First-principles data

[G0W0@r2SCAN (with r2SCAN's spin-orbit coupling added)] full-Heusler Na2SbTl: calculated minimum direct band gap (G0W0+SOC) = 0.43 eV, calculated G0W0+SOC direct–fundamental gap difference = 0.05 eV